Simulation summary

Compound  Space group  Case  Method  Remark  Lowest optical-branch frequency at the BZ center (negative for an imaginary mode) [cm⁻¹]
4H-germanium  -  -  PBEsol  -  46.62
BaSr2PAs  P4mm  -  PET-OMat-S+D3(BJ) (machine-learned potential)  -  15.16
Y2PF3  Cmmm  at 4 GPa  r²SCAN  doubtful: two programs disagree under PBEsol  -75.79
Pb2SnSeTe2  Cm  -  MACE-MPA-0 (machine-learned potential)  -  -41.25
YMn3V3Ge6  P6mm  -  PET-OMat-S (machine-learned potential)  -  104.9
Ag3Zn  R-3m, rhombohedral  -  PBEsol  -  53.35
RhCu  P-6m2, hexagonal  -  PET-OMat-S (machine-learned potential)  -  105.5
KCuTiN2  P-4m2  -  PBEsol  -  91.15
CaGa5  F-43m, cubic  -  MACE-MPA-0 (machine-learned potential)  -  57.45
NbTa  P4/mmm, tetragonal  -  PBE  -  116.1
zinc blende mercuric selenide  -  under biaxial strain of +2.4% in the (001) plane, other dimensions fixed  PBEsol  -  109.1
Al4PSb3  Pmm2, orthorhombic  +2% biaxial strain parallel to (001)  MACE-MPA-0+D3(BJ) (machine-learned potential)  -  62.09